{"formula": "beta-Ga2O3", "sg": "C2/m", "case": "Be on Ga's site next to Li on Ga's site, charge 0, spin 1/2, on the Ga site with 4 O at a mean 1.84 Å and the Ga site with 4 O at a mean 1.84 Å, about C1 symmetry, nucleus: Ga with 4 O at 1.82 to 1.86 Å, 3.14 Å from the atom with the most spin", "xc": "DD-PBE0 on HSE06 geometries", "⁶⁹Ga quadrupolar coupling constant CQ [MHz]": 19.0, "net unpaired spin inside the atomic Voronoi polyhedron [electrons]": -0.004}